{"formula": "Si(CH3)3N(CH3)2(ads) on clean Ir(111)", "case": "coverage 0.98 × 10¹⁴ cm⁻², molecular state", "xc": "rev-vdW-DF2", "min. d(N–Ir), adsorbate N to surface Ir [angstrom]": 2.36}